Calculated properties

* MoP (P-6m2), interstitial In: r²SCAN (remark: not checked against measurements; it pushes an atom of P off its site) heat of solution of In from bulk indium 7.84 eV
* one extra Ir atom in phosphosilicate glass whose P:Si atomic ratio is 1:8, charge -1, Fermi level at mid-gap, mean over cells' lowest sites: PBEsol on r2SCAN geometries (remark: not checked against measurements; the glass is a bond-switching model) heat of solution relative to bulk Ir 5.49 eV, solution energy relative to a free iridium atom -2.88 eV
* PtAl2 (Fm-3m), interstitial S, most stable site, S takes a site of Pt and pushes that atom out, S next to 8 Al, host Pt displaced off the lattice sites, S taken from S2 gas: r²SCAN (remark: not checked against measurements; the lowest interstitial has a host atom off its site, which may take a high barrier to reach; in the undisturbed crystal it would dissolve less, bind to vacancies much more strongly and perhaps move faster) E_sol (no ZPE) -0.78 eV, zero-point-corrected energy of solution ΔE_sol -0.77 eV
* TaN (P-6m2), interstitial Li: RPBE on r2SCAN geometries (remark: not checked against measurements; a structure wasn't relaxed in its final electronic state) heat of solution of Li from bulk lithium 3.21 eV
* excess Ni atom in non-crystalline TiSi2O6, charge +2, Fermi level at mid-gap, mean over cells' lowest sites: r²SCAN (remark: not checked against measurements; a learned potential made the glass; the glass settled further in some cells) heat of solution relative to bulk Ni 0.35 eV, solution energy relative to a free nickel atom -4.24 eV
* TaSi2 (P6_222), V_Si–N complex, N next to 1 Si and 2 Ta, including the vacancy's formation, N taken from N2 gas, removed Si referred to the pure element: r²SCAN (remark: not checked against measurements) E_sol (no ZPE) 2.54 eV, zero-point-corrected energy of solution ΔE_sol 2.55 eV
* RuO2 (P4_2/mnm), V_O–P complex, P next to 3 O, host Ru displaced off the lattice sites, including the vacancy's formation, P taken from PH3 with release of H2, removed O referred to the pure element: r2SCAN+rVV10 on rescaled r2SCAN geometries (remark: not checked against measurements; run without spin, though r2SCAN would give the crystal moments) E_sol (no ZPE) 1.76 eV, dissolution energy with r2SCAN zero-point correction 1.63 eV
* excess B atom in non-crystalline Ru80P20, relaxed from the largest voids, mean over sites: RPBE on r2SCAN geometries (remark: not checked against measurements; a learned potential made the glass) heat of solution relative to bulk B -0.47 eV
* ZrB2 (P6/mmm), Cd substitutional on Zr: PBEsol on r2SCAN geometries (remark: not checked against measurements; may not be converged with the cell's size) solution energy of Cd relative to bulk Cd and bulk Zr 5.67 eV
* MoSi2 (I4/mmm), Ir substitutional on Mo, rich limits set by the pure elements or spontaneous vacancies, ignoring other compounds: optB86b-vdW on r2SCAN geometries (remark: not checked against measurements; may not be converged with the cell's size) Ir impurity formation energy in the Mo-rich limit, referenced to bulk Ir 1.21 eV, Ir impurity formation energy in the Si-rich limit, referenced to bulk Ir -0.17 eV
* Ta2AlC (P63/mmc), Cl trapped at a vacancy of Ta, Cl next to 3 Al and 1 Ta, including the vacancy's formation, Cl taken from HCl with release of H2, removed Ta referred to the pure element: PBEsol on rescaled r2SCAN geometries (remark: not checked against measurements) E_sol (no ZPE) 4.92 eV, dissolution energy with r2SCAN zero-point correction 4.92 eV
* excess Ru atom in non-crystalline GeO2, charge +3, Fermi level at mid-gap, mean over cells' lowest sites: r²SCAN (remark: not checked against measurements; a learned potential made the glass) heat of solution relative to bulk Ru 3.90 eV, solution energy relative to a free ruthenium atom -2.37 eV
* Ru2Al3 (I4/mmm), interstitial B, most stable site, B next to 2 Al and 4 Ru, B taken from B2H6 with release of H2: RPBE on rescaled r2SCAN geometries (remark: not checked against measurements) E_sol (no ZPE) 1.05 eV, dissolution energy with r2SCAN zero-point correction 0.75 eV
* excess Mo atom in non-crystalline Hf2Si2O5N2, charge 0, mean over cells' lowest sites: PBEsol on r2SCAN geometries (remark: not checked against measurements; a learned potential made the glass; this method may prefer other sites) heat of solution relative to bulk Mo 3.05 eV, solution energy relative to a free molybdenum atom -4.07 eV
* Mo3Si (Pm-3n), interstitial Al: r²SCAN (remark: not checked against measurements; it pushes an atom of Si off its site) heat of solution of Al from bulk aluminum 6.03 eV
* one extra Ni atom in phosphosilicate glass whose P:Si atomic ratio is 1:8, charge +2, Fermi level at mid-gap, mean over cells' lowest sites: HSE06 on r2SCAN geometries (remark: not checked against measurements; the glass is a bond-switching model) solution energy relative to a free nickel atom -1.33 eV